When an atomic C adlayer on Si-terminated hexagonal MoSi₂(101̄1) (surface cell area 1.07 nm²) is calculated with r2SCAN+rVV10//rev-vdW-DF2 (remark: not checked against measurements; the surface itself rearranges; lies above a mixture of thinner and denser layers in rev-vdW-DF2), the adlayer formation energy per adsorbate at 9.4/nm², with gaseous CH₄ and H₂ as reference states is 2.35 eV.